{"formula": "BeP2", "sg": "I41/amd, tetragonal", "case": "(114) surface", "xc": "r²SCAN", "surface energy [J m-2]": 1.1}
{"formula": "Ni3RhSi8", "sg": "Pm-3m", "case": "(110) surface, no spin", "xc": "r²SCAN", "surface energy [J m-2]": 1.4}
{"formula": "AlMg2CuSe4", "sg": "I-42m, tetragonal", "xc": "r2SCAN+rVV10", "elongation of the Wulff shape": 1.07, "flatness of the equilibrium crystal shape": 1, "fraction of the Wulff shape covered by the predominant {hkl} family [%]": 29, "area-averaged γ of the equilibrium crystal shape (ECS) [J m-2]": 0.65, "formation energy of a 5 nm nanoparticle [eV/atom]": -0.953, "equilibrium morphology sphericity": 0.94}
{"formula": "Cu2SrSb2", "sg": "P4/nmm, tetragonal", "case": "(112) surface, slab: large", "xc": "BEEF-vdW, on RPBE's structures", "adsorption energy ΔE_O calculated with the BEEF-vdW functional [eV]": 0.30}
{"formula": "Tl7Er", "sg": "Fm-3m, cubic", "xc": "r2SCAN+rVV10", "volume per atom [A^3/atom]": 27}
{"formula": "La5Ge4", "sg": "Pnma", "xc": "r²SCAN", "average energy of a set of vacancies [eV]": 1.15}
{"formula": "Ba2SeO5", "sg": "I4mm, tetragonal", "xc": "HSE06", "volume per atom [A^3/atom]": 17}
{"formula": "Ni5B3", "sg": "Cmcm", "case": "(131) surface, no spin", "xc": "r²SCAN", "workfunction [eV]": 5.3}